DFT results

Calculations on Au2CuGa (Fm-3m) with PBEsol+D3 (remark: doubtful: it includes the strain energy of another functional's geometry) yield a heat of formation of -0.19 eV per atom. Calculations on trigonal MgSnBr6 (P312) with DFT (PBEsol) yield a heat of formation of -1.03 eV per atom. With PET-OMat-S (machine-learned potential), we obtain for monoclinic Sc2Hf2Pd9Pt3 (C2/m) a heat of formation of -0.95 eV per atom. Calculations on SrBa2PbTe4 (P2/m) with SevenNet-l3i5 (machine-learned potential) yield a heat of formation of -1.46 eV per atom. Calculations on cubic LiTaOsSn (F-43m) with HSE06 hybrid DFT yield a heat of formation of -0.43 eV per atom. Calculations on Na2H4InO4Cl (P4/nmm) with DFT-LDA (remark: doubtful: it includes the strain energy of another functional's geometry) yield a heat of formation of -1.53 eV per atom. Calculations on cubic MoNi7 (Fm-3m) with MACE-MPA-0 (machine-learned potential) yield a heat of formation of 0.03 eV per atom. Calculations on monoclinic HfTiVSe6 (Cm) with r2SCAN+D3(BJ) yield a heat of formation of -1.20 eV per atom. With DFT (PBEsol), we obtain for tetragonal BaNi2Sb2 (I4/mmm) a heat of formation of -0.57 eV per atom. With rSCAN, we obtain for tetragonal Co3Mo2Al (P4/mmm) (remark: doubtful: it includes the strain energy of another functional's geometry) a heat of formation of -0.09 eV per atom. Calculations on monoclinic Fe2Ti3O8 (C2/m) with r2SCAN meta-GGA yield a heat of formation of -2.71 eV per atom. With DFT-LDA, we obtain for BiCl5 (P63/mmc) a heat of formation of -0.61 eV per atom. Calculations on FeSnPb2O6 (R-3) (R-3 order with 0% unlike pairs) with r2SCAN+rVV10 yield a heat of formation of -1.49 eV per atom. With DFT-LDA, we obtain for Zr5SSe9 (P3m1) (remark: doubtful: it includes the strain energy of another functional's geometry) a heat of formation of -1.37 eV per atom. With PET-OMat-S (machine-learned potential), we obtain for rhombohedral K2ScTlCl6 (R3) (R3 order with 80% unlike pairs) a heat of formation of -2.04 eV per atom. With r2SCAN meta-GGA, we obtain for tetragonal V5Mn3 (P4/mmm) (remark: doubtful: it includes the strain energy of another functional's geometry) a heat of formation of -0.14 eV per atom.